DFT results

According to ωB97M-V//PBE0-D3(BJ), the gas-phase reaction SnH3(OtBu) → SnH2 + tBuOH (remark: not checked against measurements) has a reaction enthalpy ΔHr at T = 298 K of 90.7 kJ/mol, a ΔGr at 298 K and 1 bar of 45 kJ/mol, a ΔGr at 500 K and 1 bar of 13 kJ/mol and a ΔGr at 700 K and 1 bar of -18 kJ/mol. At the r²SCAN+rVV10 level, Au5/Ru(0001) (lowest-energy 3D or upright configuration) shows a smallest Au-Au separation within the cluster of 2.74 angstrom, a d_min to surface Ru of 2.68 angstrom, a cluster charge by Bader (QTAIM) partitioning of -0.95 e, a ms of the cluster (Hirshfeld, net) of 0.0 μ_B and an adhesion energy from a single-point free-cluster reference at the supported geometry (positive if bound) of 11.05 eV. According to r²SCAN-D4//ωB97X-D3(BJ), the gas-phase dissociative ionization e⁻ + SnCl2(NMe2) → SnCl2⁺ + NMe2 + 2 e⁻ (remark: not checked against measurements) has a thermodynamic threshold energy at 0 K of 10.91 eV. At the PBEsol on rescaled r²SCAN geometries level, a free-standing 1.1 nm thick (100) film of Mo [Im-3m] (7 atomic layers, with 10.1 Cl atoms/nm² adsorbed in an ordered layer on the top face, 300 K, current along [011]) (remark: not checked against measurements; the adsorbed atoms are so close that they probably repel and overlap; for the clean film: functionals differ widely on its moments) shows a fraction of the adsorbate-free film's ballistic conductance along the same lattice direction of 0.786.